Simulation summary

## O DB (two Hf backbonds) + H near the a-HfO2/ML-MoS2 interface, 1.5 Å into the a-HfO2 from interface 2
r²SCAN+rVV10 results
remark: one site in one model; shallow levels aren't counted; a lower structure may be missing
stable charge across the gap of monolayer MoS2: 0.00 e

## H interstitial near the amorphous Al2O3/monolayer MoS2 interface, amorphous Al2O3 layer, 2.4 Å away from interface 1, bonded to 1 oxygen when the charge is +1 and to 1 hydrogen when it is -1
TASK results
remark: one site in one model; shallow levels aren't counted; its depth differs with its charge
stable charge across the gap of monolayer MoS2: 1 e